First-principles data

compound & case & theory & remark & result \\
\hline
anatase titanium dioxide & Cu atom occupying a Ti lattice site, in its lowest form at each charge & DD-r2SCAN & not checked against measurements & transition level above valence band (-1/-2) 2.03 eV; pressure coefficient of the transition level's height above the valence band (-1/-2) 25 meV/GPa; pressure coefficient of the transition level's depth below the conduction band (-1/-2) -27 meV/GPa \\
the gas-phase oxidative addition Rh(acac) + SiH4 → RhH(SiH3)(acac) & acac: acetylacetonate & ωB97X-D3(BJ) & the bond is only partly broken in the product & Hirshfeld charge on the Rh in the product 0.16 e \\
V_O in amorphous In-Ga-Zn-O (In:Ga:Zn = 10:1:1 at. ratio) & 177-atom sample no. 3 & r²SCAN & a learned potential made the glass; not checked against measurements; the RPA puts such levels lower in energy; corrected for the glass's own relaxation & transition level below conduction band (+2/0, between each charge's most stable site) -0.96 eV \\
gaseous NbBr2 & name: niobium dibromide & CCSD(T)//ωB97X-D3(BJ) & not checked against measurements; a ground state's spin is unsure & adiabatic electron affinity 1.61 eV; anion vertical detachment energy 1.82 eV \\